First-principles data

HSE12 predicts that the (110) surface of WCr [Pm-3m] (8.5 Å film) (remark: doubtful: it includes the strain energy of another functional's geometry) has a surface energy per unit area of 4.09 J/m².
PET-OMAD-S (machine-learned potential) predicts that the Ag$_{2}$AsS$_{3}$ (010) surface [#44] (d$_{slab}$ = 11.4 Å) has a surface energy per unit area of 0.21 J/m².
MACE-MPA-0 (machine-learned potential) predicts that the (11-20) surface of TiPd4Al3 [R-3m] (4.3 Å film) has a surface energy per unit area of 1.27 J/m².
vdW-DF3-opt1 predicts that the HgZn$_{4}$S$_{2}$Te$_{3}$ (010) surface [#8] (d$_{slab}$ = 4.1 Å) (remark: doubtful: it includes the strain energy of another functional's geometry) has a surface energy per unit area of 0.32 J/m².
PBEsol predicts that the NaBi$_{2}$NbO$_{6}$ (010) surface [#14] (d$_{slab}$ = 9.1 Å) has a surface energy per unit area of 0.56 J/m².
optB86b-vdW predicts that the (001) surface of SnS [P4/nmm] (5.7 Å film) (remark: doubtful: it includes the strain energy of another functional's geometry) has a surface energy per unit area of 0.23 J/m².
SevenNet-l3i5 (machine-learned potential) gives the Ca$_{2}$ZrO$_{4}$ (100) surface [#55] (d$_{slab}$ = 5.7 Å) a surface energy per unit area of 1.28 J/m².
PBEsol gives the AgBS$_{2}$ (100) surface [#4] (d$_{slab}$ = 13.0 Å) a surface energy per unit area of 0.14 J/m².
r2SCAN gives the Hf$_{4}$TaN$_{4}$ (001) surface [#87] (d$_{slab}$ = 4.5 Å) a surface energy per unit area of 1.83 J/m².
PET-OMat-S (machine-learned potential) gives the Fe$_{5}$PtPdNi$_{3}$ (110) surface [#99] (d$_{slab}$ = 3.7 Å) a surface energy per unit area of 2.15 J/m².
LDA predicts that the Ca$_{3}$N$_{2}$ (10$\bar{1}$1) surface [#164] (d$_{slab}$ = 8.9 Å) has a surface energy per unit area of 0.83 J/m².
PET-OMat-S (machine-learned potential) predicts that the Ag$_{2}$MnCr$_{2}$S$_{6}$ (010) surface [#12] (d$_{slab}$ = 5.1 Å) has a surface energy per unit area of 0.54 J/m².
HSEsol predicts that the (001) surface of NiTa2O6 [P42/mnm] (13.5 Å film) (remark: doubtful: it includes the strain energy of another functional's geometry) has a surface energy per unit area of 2.65 J/m².
HISS predicts that the LaPdSn$_{2}$ (100) surface [#63] (d$_{slab}$ = 6.7 Å) (remark: doubtful: it includes the strain energy of another functional's geometry) has a surface energy per unit area of 1.07 J/m².
r2SCAN predicts that the AgCuAl$_{4}$ (11$\bar{2}$0) surface [#156] (d$_{slab}$ = 5.7 Å) (remark: doubtful: the cells may differ in a second way, such as a distortion that only some of them made, so their differences needn't come from the stated change) has a surface energy per unit area of 1.01 J/m².
PET-OMAD-S (machine-learned potential) gives the Hf$_{5}$N$_{4}$ (100) surface [#87] (d$_{slab}$ = 14.2 Å) a surface energy per unit area of 2.10 J/m².
r2SCAN+SOC gives the (10-10) surface of PtAgBi2 [P-3m1] (7.7 Å film) a surface energy per unit area of 0.53 J/m².
PET-OMat-S (machine-learned potential) gives the TaMo$_{2}$C (11$\bar{2}$0) surface [#194] (d$_{slab}$ = 6.0 Å) a surface energy per unit area of 2.63 J/m².
optB88-vdW predicts that the Sc$_{5}$Pt$_{4}$Zn (101) surface [#123] (d$_{slab}$ = 13.0 Å) (remark: doubtful: it includes the strain energy of another functional's geometry) has a surface energy per unit area of 2.05 J/m².
PET-OMAD-S (machine-learned potential) gives the W$_{5}$Mo$_{4}$ (100) surface [#12] (d$_{slab}$ = 4.7 Å) a surface energy per unit area of 3.89 J/m².
LDA predicts that the Y$_{2}$Ni$_{3}$Cu (10$\bar{1}$0) surface [#194] (d$_{slab}$ = 13.2 Å) (remark: doubtful: it includes the strain energy of another functional's geometry) has a surface energy per unit area of 1.65 J/m².
PET-OMat-S (machine-learned potential) gives the LaPd$_{4}$Ge$_{2}$ (001) surface [#136] (d$_{slab}$ = 5.9 Å) a surface energy per unit area of 1.20 J/m².
optB88-vdW gives the RhAuGa$_{3}$ (110) surface [#12] (d$_{slab}$ = 8.7 Å) (remark: doubtful: it includes the strain energy of another functional's geometry) a surface energy per unit area of 0.71 J/m².
r2SCAN+SOC gives the V$_{3}$Mo$_{2}$ (11$\bar{2}$0) surface [#166] (d$_{slab}$ = 4.2 Å) a surface energy per unit area of 2.89 J/m².